Simulation summary

Zn₂SnO₄ (P₄₁₂₂) with 12.5% of the Sn sites occupied by W (1.5×10²¹ cm⁻³), neutral dopants in a periodic supercell, undoped r2SCAN lattice parameters, without SOC by LAK on r2SCAN geometries (remark: not checked against measurements; dopant states pin the Fermi level, so the carrier count is an estimate) → projection of the CBM state onto W 11 %, minority-spin CBM minus majority-spin CBM 0.063 eV